Calculated properties

Task: estimate the DFT-r2SCAN result for Zr5Ge2Bi2 (No. 64).
Answer: bulk modulus 105 GPa

Q: What does DFT-r2SCAN give for NiTi3S6 (No. 163)?
A: The bulk modulus is 69 GPa.

Q: What does DFT-r2SCAN give for TiRhPtGa (No. 119)?
A: The bulk modulus is 217 GPa.

Q: What does DFT-r2SCAN give for ZrIr2Zn (No. 225)?
A: The bulk modulus is 221 GPa.